First-principles data

| compound | space group | system | theory | remark | ionization potential [eV] | expt. |
|---|---|---|---|---|---|---|
| Sr2TeBr2 | R-3m | sheet, 3 layers | optB88-vdW | - | 6.04 | - |
| Ge2SeTe | Pmc21 | sheet, 2 layers | r2SCAN+rVV10 | doubtful: the cells may differ in a second way, such as a distortion that only some of them made, so their differences needn't come from the stated change | 4.27 | - |
| monoclinic ordered Cs₀.₂Rb₀.₈F | No. 12 | (010) facet, 8.0 Å thick | optPBE-vdW | - | 5.49 | - |
| rhombohedral GaSF | No. 160 | freestanding sheet, layer count 1 | DFT-LDA | doubtful | 7.20 | - |
| orthorhombic AuNa₂RbO₂ | No. 58 | (001) facet, 10.1 Å thick | r2SCAN+SOC | - | 3.01 | - |
| rhombohedral GaNiF₆ | No. 148 | (101̄0) facet, 5.6 Å thick | DFT-LDA | - | 9.24 | - |
| β-CsBiS2 | P21/c | (001) surface, 3.6 Å film | HSE | - | 4.84 | - |
| tetragonal HgNa₂Se₂ | No. 139 | (110) facet, 9.0 Å thick | r²SCAN | - | 5.26 | - |
| monoclinic CaSe₂O₅ | No. 15 | (001) facet, 5.4 Å thick | BEEF-vdW | - | 6.73 | - |
| monoclinic MgSbSe₂I | No. 12 | (100) facet, 13.2 Å thick | DFT-LDA | - | 5.62 | - |
| rhombohedral AlZnSbTe | No. 160 | (112̄0) facet, 4.3 Å thick | DFT-LDA | - | 5.38 | - |
| monoclinic In₆TeS₂Se₃ | No. 8 | freestanding sheet, 2 monolayers | DFT-LDA | doubtful | 5.51 | - |
| Sn2Ge3S2Se3 | Cm | (010) surface, 7.9 Å film | HSEsol | - | 5.00 | - |
| rhombohedral CrCl₃ | - | freestanding sheet, 2 monolayers | r2SCAN+rVV10 | - | 7.38 | - |
| MgZn3SSe3 | Cm | (010) surface, 10.0 Å film | GGA-PBEsol | - | 5.94 | - |
| BeCN₂ | - | (100) slab, roughly 9 angstroms thick, using the ordered phase's crystallographic axes, outermost carbon atoms replaced by silicon | GGA-PBEsol | - | 5.06 | - |
| rhombohedral SnMnTl₂Cl₆ | No. 148 | (112̄0) facet, 7.4 Å thick | GGA-PBEsol | not the ground state | 6.03 | - |
| CsZnI3 | C2/m | (110) surface, 8.2 Å film | GGA-PBEsol | - | 5.88 | - |
| monoclinic WCs₂O₂F₄ | No. 12 | (010) facet, 6.1 Å thick | r2SCAN+rVV10 | - | 5.53 | - |
| trigonal CrTl₂NaCl₆ | No. 164 | (101̄0) facet, 11.9 Å thick | HSE12s | - | 7.58 | - |
| CsPdCl3 | Ibam | (110) surface, 8.3 Å film | r2SCAN+rVV10 | - | 5.75 | - |
| orthorhombic ordered CdSe₀.₄Te₀.₆ | No. 44 | (100) facet, 9.0 Å thick | PBEsol+D3(BJ) | - | 5.50 | - |
| rhombohedral AgNa₄Cl₅ | No. 166 | (112̄0) facet, 7.9 Å thick | TASK | - | 5.41 | - |
| rhombohedral SbInSeTe₂ | No. 160 | freestanding sheet, layer count 1 | rev-vdW-DF2 | doubtful | 5.04 | - |
| tetragonal VLaO₄ | No. 125 | (100) facet, 5.7 Å thick | HISS | - | 8.75 | - |
| monoclinic ordered CdS₀.₄Se₀.₂Te₀.₄ | No. 8 | (010) facet, 8.7 Å thick | r²SCAN | - | 5.86 | - |
| tetragonal ordered Mg₀.₂Hg₀.₈Se | No. 119 | (100) facet, 4.3 Å thick | AM05 | - | 5.38 | - |
| orthorhombic PbO₂ | No. 58 | (010) facet, 12.5 Å thick | SCAN+rVV10 | - | 7.97 | - |
| monoclinic Ag₂SiTe₃ | No. 9 | (010) facet, 6.6 Å thick | HSE | - | 5.58 | - |
| KH2MnPO5 | Pmn21 | (100) surface, 8.5 Å film | GGA-PBEsol | not the ground state | 4.29 | - |
| rock salt AgBr | - | (001) facet, 14.2 Å thick | r²SCAN | - | 5.58 | AgBr (Fm-3m): ionisation energy = 6 eV (photoemission threshold) |
| hexagonal CuNiSr₂P₂ | No. 187 | (112̄0) facet, 4.0 Å thick | HSE | - | 3.04 | - |